According to r2SCAN, a defect pair of a substitutional B impurity at the Si site and a substitutional Hf impurity at the Si site in β-Si$_3$N$_4$ in No. 176 (q = 0, point group C1, approximately Cs) has a ⟨d(B–N)⟩ over 3 N neighbors of the defect B of 1.570 Å and a total spin magnetic moment of 1 Bohr magnetons.